DFT results

α-cristobalite SiO₂(101) surface with 4.9 single silanol groups per nm², C atom (in C9H17N2O3Zr; bonded to 3 H and N; one of 3 alike) of the adsorbed product of the step O-Zr(C5H5)(NMe2)2* + O3 → O-Zr(C5H5)(NMe2)(NMeCH2-OOOH)* (earlier: ZrCp(NMe2)3 binds at O-H and loses NMe2 as HNMe2), adsorption density 0.61 nm⁻² / PBEsol ΔSCF on r2SCAN+rVV10 geometries (remark: not checked against measurements; the product may have lower forms) / core-level C 1s binding-energy shift (relative to C bonded to 3 H and N in gaseous ZrCp(NMe2)3) 0.40 eV